DFT results

## amorphous Ta3N5, reaction Ta-N + NH3 → Ta-NH2 + H-N of one molecule with one Ta-N bond, at one 2.08 Å bond picked as typical, with the attacked Ta bonded to 6 N, and the leaving N to 4 Ta at angles of 99°, 103° and 110° to the bond, before the molecule comes
r2SCAN+rVV10 results
remark: a learned potential made the glass
net atomic charge on the attacked Ta (Bader): 2.61 e
leaving N Bader charge: -1.56 e